First-principles data

When a Zr atom (bonded to 6 O at 2.07 to 2.29 Å; 2.1 Å from the defect's centre; 4.8 Å into the amorphous ZrO2 from the other interface) at an O vacancy (charge 0; 5.5 Å into the amorphous ZrO2 from the interface) in a stack of amorphous ZrO2 on amorphous Al2O3 is calculated with HSE06 ΔSCF (remark: atoms' shifts narrowly missed their lab check; one small model of the interface), the XPS binding-energy shift of Zr 3d from the same atom's defect-free value is -1.27 eV.